{"compound": "Ce2CuO4", "space_group": "I4/mmm", "method": "PBEsol", "bulk modulus [GPa]": 159}
{"compound": "VBaO3", "space_group": "Cmmm, no. 65", "method": "PET-OMAD-S (machine-learned potential)", "bulk modulus [GPa]": 187}
{"compound": "LaNiO6Br", "space_group": "P312", "system": "on the lattice of LaNiO6I", "method": "HSE06", "bulk modulus [GPa]": 103}
{"compound": "ceria (CeO2)", "space_group": "Fm-3m", "method": "PBEsol", "bulk modulus [GPa]": 193, "lab value": "bulk modulus = 220 GPa (fluorite)"}